First-principles data

We ran PBEsol on trigonal La$_{4}$Lu$_{2}$O$_{9}$ (space group P$\bar{3}$m1, #164) and found that its bulk modulus B is 133 GPa.